formula & space group & functional & result \\
\hline
Ca$_8$Cu$_2$Au & Cm, no. 8 & r²SCAN & Ca–Cu nearest-neighbor distance 2.92 angstrom; Ca–Au nearest-neighbor distance 3.05 angstrom \\
Hg$_2$ReBr$_8$ & C2/m, no. 12 & r2SCAN+rVV10 shifted to the HSE06 gap & calculated E$_{onset}$ − E$_g$ 0.08 eV; energy at which direct absorption first reaches 10 per micrometre 2.57 eV; absorption coefficient at 589 nm from direct transitions 0.00 per μm; ideal solar cell efficiency η (thickness L = 0.5 μm, direct absorption) 16.1 % \\